Computed values

Within transition-state theory on rev-vdW-DF2//r2SCAN+rVV10, the reaction SiH4(g) + Cl* → H* + SiH3Cl(g) (exchange with a surface group; the two bonds swap partners) at a surface Ge atom on Ge(111) surface with Cl termination (A = 1.25 nm² per surface cell) (remark: not checked against measurements) is found to have a log10 of the reaction rate per free site in s⁻¹ from the gas at 1 Torr and 300 °C of -10.8, a log10 of the reaction rate per free site in s⁻¹ from the gas at 1 Torr and 400 °C of -8.7 and a log10 of the reaction rate per free site in s⁻¹ from the gas at 1 Torr and 500 °C of -7.2.
Within ωB97M-V//ωB97X-D3(BJ), gaseous TiCl3(OAc) (name: (acetato)trichlorotitanium) is found to have a Cl 3p weight in the hole orbital created by vertical ionization of 99 % and an RMS radius of the orbital vacated by vertical ionization of 2.1 Å.